Computed values

## monoclinic C₁₄H₁₂BrNO₂ (space group Pc, monoclinic)
r²SCAN+rVV10 results
convex hull distance ΔE_hull: 265 meV per atom
cohesive energy (E_coh): 5.04 eV/atom
density: 1.72 g/cc

## hexagonal americium germanide Am₂Ge (space group P6̄2m, hexagonal)
r²SCAN results
calculated Eg^SOC: 0.00 eV

## Cs3KOBr2 (space group Immm)
r²SCAN+rVV10 results
convex hull distance ΔE_hull: 40 meV per atom
cohesive energy (E_coh): 2.96 eV/atom
density: 3.81 g/cc

## orthorhombic Mg-Pt-In compound Mg₆Pt₂In (space group Immm, orthorhombic)
r²SCAN results
average Bader volume of Mg: 8.2 Å³
average Bader volume of Pt: 43.4 Å³
average Bader volume of In: 47.3 Å³